First-principles data

ZrSi2 (Cmcm), randomly placed F atoms on Si sites, 5.9 per 100 lattice sites, or 9% of the Si sites; DFT-PBEsol (remark: many defects may have changed form on relaxing); rms displacement u$_{rms}$ of atoms from their lattice sites 0.21 Å; maximum principal strain relative to the perfect crystal at equal volume, in any cell, ±2 percentage points 0.9 %
Si–C bond cleavage in the SiC or SiCO cluster model SiF$_{3}$-CH$_{2}$Si(OH)$_{3}$ by OH⁻ in aqueous solution, 3 extra explicit H2O, [etchant] = 1 M, associative pathway; PBE0-D3(BJ)/SMD//B3LYP-D4 (remark: this method missed its lab check); reactant-complex free energy at 25 °C, referenced to the free reactants -14.8 kJ/mol; Gibbs energy of the first transition state relative to the separated reactants (2 Si-O bonds form and H transfer, 25 °C) 42.7 kJ/mol; free energy ΔG of the reaction intermediate referenced to infinitely separated reactants (adduct, 25 °C) -7.9 kJ/mol; relative free energy of TS2 at 25 °C (Si-C cleavage and H transfer, separated reactants taken as zero) 77.1 kJ/mol; ΔG(separated reactants → product complex) at 25 °C -146.8 kJ/mol
wurtzite GaN (P63mc), Nb on Ga's site, charge +1, spin 1/2, about C1 symmetry, nucleus: Ga with 4 N at 1.93 to 1.98 Å, 3.16 Å from the atom with the most spin; DD-PBE0 on HSE06 geometries (remark: the isotropic part lacks core polarization); Fermi contact term for ⁶⁹Ga 83.0 MHz; dipolar hyperfine coupling T(⁶⁹Ga) (A∥ = A$_{iso}$ + 2T) 2.80 MHz
a-InGaZnO$_{4}$ obtained at a quenching rate of 3 K ps⁻¹, O atom (of those within 4 Å) whose 1s level changes most at an O vacancy (charge +2); LAK on r2SCAN geometries (remark: such values missed their lab check; a learned potential made the glass; some sites aren't minima in HSE06; some sites include a lasting rearrangement of the glass); site-averaged ¹⁷O quadrupolar coupling magnitude abs(C_Q) over 3 sites bonded to 3 In 5.30 MHz; mean abs(C_Q) of ¹⁷O over 4 sites coordinated by 1 In, 1 Ga and 1 Zn 4.00 MHz; mean abs(C_Q) of ¹⁷O over 4 sites coordinated by 1 In, 1 Ga and 2 Zn 2.58 MHz
polar orthorhombic (Pca21) ZrO2 with Ce on 12.5% of the cation sites, (111) film at -2% biaxial strain, one quasi-random Zr28Ce4O64 cell, uniform polarization reversal through the tetragonal structure; r2SCAN+rVV10 (remark: this method missed its lab check; real films switch at far lower fields); intrinsic coercive field for forward switching, from the steepest slope of the energy path 7.9 MV/cm; intrinsic coercive field from max. dE/dP along the path, backward switching 5.5 MV/cm
interstitial oxygen impurity just beneath the (111) face of platinum, weakest-bound of 7 O_ads per cell (14.8 nm⁻²) taken to its lowest-energy O_sub site ≤ 2.15 Å deep, the rest remaining O_ads; rev-vdW-DF2 (remark: this method missed its lab check on pure metals; a host atom moved far off its site; metastable, as a structure with a displaced host atom lies lower; reference state: metastable, as a structure with a displaced host atom lies over 1 eV lower); energy referenced to oxygen adsorbed on the surface -0.91 eV
reaction Ru(tmm)(CO)3* → Ru(tmm)(CO)2* + CO* on Ru(10-15) precovered with 8.9 O per nm², 1.69 nm² cell, tmm: trimethylenemethane; rev-vdW-DF2 (remark: this method missed its lab check on clean surfaces' barriers; the layer has a lower arrangement that the search missed; the barrier may be far too high, as the path may not begin at the reactant's lowest pose; the layer rearranges into a higher form than its reference, and a lower one may exist; the search may have missed a lower arrangement of the layer; the clean surface's value is doubtful); difference in gas-referenced transition-state energy between the covered and clean surfaces (covered − clean) 2.21 eV
hydroxylated α-Al2O3(0001), with 15.3 bridging OH per nm², Co atom (in C5H5Co; bonded to 5 C, and to 3 O of the surface) of the adsorbed product of the step O-H* + CoCp2 → O-Co(C5H5)* + CpH, coverage 0.73 per nm²; r2SCAN on r2SCAN+rVV10 geometries (remark: the program warned about the relaxation's electronic state; the product may have lower forms); ground-state QTAIM charge of Co 1.17 e; ground-state local spin moment of Co 2.54 μB
tetragonal HfSiO$_{4}$ (I4$_{1}$/amd), vacancy–La defect pair (Va$_\text{O}$–La$_\text{Hf}$), charge -2, spin 1/2, about Cs symmetry, nucleus: O with 1 Si at 1.72 Å and 2 Hf at 2.07 to 2.19 Å, 4.34 Å from the atom with the most spin, mean of 2 alike; PBEsol on HSE06 geometries; isotropic hyperfine parameter a for ¹⁷O -21.7 MHz; anisotropic ¹⁷O hyperfine coupling constant b (A∥ = a + 2b) -2.04 MHz; quadrupolar coupling constant χ of oxygen-17 2.22 MHz; N↑ − N↓ in the atom's Voronoi cell 0.018 electrons
anatase TiO$_{2}$(001) hydroxylated to 4.7 terminal OH groups/nm², surface Ti atom (bonded to 4 O, and to O of the adsorbate; 1.5 Å below the adsorbate-free surface's top heavy atom) beside the adsorbed product of the step OH* + AcOH → OAc* + H2O, areal coverage of 0.78 per square nanometer; r2SCAN ΔSCF on r2SCAN+rVV10 geometries (remark: the real surface's full reconstruction is left out; the product may have lower forms; less sure for a transition metal in a compound); ΔBE(Ti 2p3/2) vs. the substrate peak -0.18 eV; ΔBE_initial(Ti 2p3/2) vs. substrate peak -0.38 eV; relaxation contribution to the Ti 2p3/2 chemical shift with respect to the substrate peak 0.20 eV
exchange reaction ReF$_{6}$(g) + SiH$_{2}$Cl$_{2}$(g) → ReHF$_{5}$(g) + SiHCl$_{2}$F(g); transition-state theory with Eckart tunneling on r2SCAN-D4//ωB97X-D3(BJ) (remark: not checked against measurements; strong spin-orbit coupling is left out); log10 k at 100 °C (high-pressure limit, k in cm³ molecule⁻¹ s⁻¹) -25.0; log10 k at 200 °C (high-pressure limit, k in cm³ molecule⁻¹ s⁻¹) -22.8; log10 k at 300 °C (high-pressure limit, k in cm³ molecule⁻¹ s⁻¹) -21.4; log10 k at 400 °C (high-pressure limit, k in cm³ molecule⁻¹ s⁻¹) -20.4
hydroxylated (-111) surface of monoclinic HfO$_{2}$ with 2.3 terminal and 2.3 bridging OH groups per nm², surface O atom (bonded to 3 Hf, and to C of the adsorbate; 1.0 Å below the adsorbate-free surface's top heavy atom) beside intact adsorbed COS, areal coverage of 0.76 per square nanometer; r2SCAN+rVV10 (remark: at best metastable, as a reacted form is lower); minimum bond distance r$_{min}$(O–Hf) 2.16 Å; O-Hf bond length (max) 2.39 Å; O–C bond length to the adsorbate 1.37 Å
PtAl2 (Fm-3m), Au on Al's site; RPBE on r2SCAN geometries (remark: not checked against measurements); heat of solution of gold (references: bulk Au and bulk Al) 1.22 eV
bilayer of GaSe-type GaInS2 (S-Ga-In-S from the bottom) on PtSe2 with its upper layer shifted 7/12 of the cell's long diagonal from AbC CbbC stacking, stacking letters from the bottom up, uppercase anions and lowercase cations, common strained lattice, AbC AccA at a shift of 1/3; r2SCAN+rVV10 (remark: not checked against measurements); energy relative to AbC AccA stacking 8.22 meV per unit cell; interlayer distance between facing atomic planes 3.177 Å; electrostatic potential jump from the vacuum below to the vacuum above -344.8 mV
an intermediate of the gas-phase ligand exchange TaHI4 + BH3 → TaH2I3 + BH2I, singlet, with both the old and the new bonds; ωB97M-V//ωB97X-D3(BJ) (remark: not checked against measurements); relative enthalpy at 298 K (vs. separated reactants) -83.0 kJ/mol
ordered Hf$_{0.5}$Zr$_{0.5}$O$_{2}$ (Pc), W on the Hf site (W$_\text{Hf}$), polar orthorhombic phase, Hf and Zr in alternate (001) planes, charge -2, spin 1, about C1 symmetry, nucleus: W with 6 O at 2.07 to 2.28 Å and 1 Zr at 2.87 Å, part of the defect and with the most spin; DD-PBE0 on HSE06 geometries (remark: transition-metal guests' couplings missed their lab check; this charge is never the stable one; much of the isotropic part may be the PAW potential's error; the PAW potential made test molecules' isotropic parts too large; the orbital term is left out, and may be large; the isotropic part lacks core polarization); isotropic component of the ¹⁸³W hyperfine interaction -168 MHz
third transition state in the aqueous cleavage of the Si-O bond of Si(NH2)2(OH)-OSiH3 (a cluster model of silicon oxynitride) by H2F3⁻, 3 further explicit waters, etchant at 1 mol/L, associative path; at this point: Si-F forms; B3LYP-D4/C-PCM; internuclear distance of the scissile Si–O bond to the leaving group 1.668 Å; magnitude of the imaginary frequency ν‡ 90 cm-1; internuclear distance of the nascent Si–F bond 2.637 Å; angle between the forming bond and the leaving-group bond 73 °
a Ga vacancy near the interface of HfO2 on GaN(0001), 0.9 Å into the GaN from interface 1, the Ga face, (0001), of GaN against HfO2, at a site bonded to 3 N + 1 O, Fermi level at the VBM of GaN, against α-Ga; DFT-r2SCAN (remark: one site in one model; the defect moves or rebonds away from this site; includes a wider rearrangement of the stack; not checked against measurements); formation energy for a defect charge of +2 3.81 eV
A-type La$_{2}$O$_{3}$, H–Al defect pair (H$_\text{i}$–Al$_\text{La}$), charge -1, Cs symmetry, local vibrational mode: the 3rd highest of 7; DFT-r2SCAN; fraction of the mode's kinetic energy localized on the defect's H atom 0.83; normalized kinetic energy distribution (KED) weight in the mode for a neighboring O atom 1.78 Å away from the defect's Al 0.06; fraction of the mode's kinetic energy localized on the defect's Al atom 0.02; polar angle θ of the displacement relative to c (defect H) 21 °
amorphous In-Ga-Zn-O (In:Ga:Zn = 2:1:2), O atom (bonded to 2 In and 1 Zn; to 3 In and 1 Zn without the defect; 3.35 Å from the defect) at an O vacancy (charge 0; the missing O was bonded to 2 In, 1 Ga and 1 Zn; nearest metals Zn at 1.5 Å, Ga at 1.6 Å, In at 2.7 Å, In at 2.7 Å and Zn at 3.2 Å); LAK on r2SCAN geometries (remark: such values missed their lab check; a learned potential made the glass); ¹⁷O quadrupolar coupling constant C_Q 4.61 MHz
Ge (Fd-3m), ordered alloy with As on 1 of 16 Ge sites, neutral Ge15As cell of symmetry F-43m, in shear on (111) along [11-2], other stresses relaxed; DFT-r2SCAN; elastic strain energy per atom at a shear strain of 1.4% 0.4 meV atom⁻¹; elastic strain energy per atom at a shear strain of 3.5% 2.3 meV atom⁻¹; elastic strain energy per atom at a shear strain of 7% 8.8 meV atom⁻¹; elastic strain energy per atom at a shear strain of 10.5% 19.2 meV atom⁻¹; elastic strain energy per atom at a shear strain of 14% 33.6 meV atom⁻¹; elastic strain energy per atom at a shear strain of 17.5% 52.0 meV atom⁻¹
surface-fluorinated rutile-type SnO$_{2}$(110) with an areal F density of 9.3 nm⁻², ligand transfer F* + HBr → Br* + HF, which hands Br to a top Sn atom (originally bonded to 5 O and 1 F), cell area 1.29 nm²; transition-state theory on rev-vdW-DF2//r2SCAN+rVV10 (remark: r2SCAN+rVV10 missed its lab check on barriers; sensitive to the slab's thickness); log10 of the rate of passing over the activation barrier in s⁻¹ per available site, gas reactant at 1 Torr, 150 °C -4.0; log10 of the rate of passing over the activation barrier in s⁻¹ per available site, gas reactant at 1 Torr, 250 °C -2.8; log10 of the rate of passing over the activation barrier in s⁻¹ per available site, gas reactant at 1 Torr, 350 °C -2.0; base-10 logarithm of the forward rate constant in s⁻¹ at 150 °C, with the adsorbed state as the initial state 2.0; base-10 logarithm of the forward rate constant in s⁻¹ at 250 °C, with the adsorbed state as the initial state 3.8; base-10 logarithm of the forward rate constant in s⁻¹ at 350 °C, with the adsorbed state as the initial state 5.0
(-111)-oriented HfF$_{4}$ surface, reaction Hf* + 4 F* + 2 Hacac(g) → Hf vacancy + HfF2(acac)2(g) + 2 HF(g) at a top Hf atom (originally bonded to 6 F), cell area 1.78 nm²; HSE06-D3(BJ)//r2SCAN+rVV10 (remark: r2SCAN+rVV10 missed its lab check on which materials etch); overall reaction energy per removed atom 2.24 eV
SiH$_{3}$N(CH$_{3}$)$_{2}$ adsorbed on (112)-oriented, Si-terminated tetragonal WSi$_{2}$ after prior adsorption of 8.0 Cl atoms/nm², A = 1.24 nm²; optB88-vdW//rev-vdW-DF2 (remark: the same calculation in rev-vdW-DF2 missed its lab check on clean surfaces; the surface itself rearranges; the layer has a lower arrangement that the search missed; may include a further rebuilding of the surface); adsorption energy E$_{ads}$ (negative = bound) -0.56 eV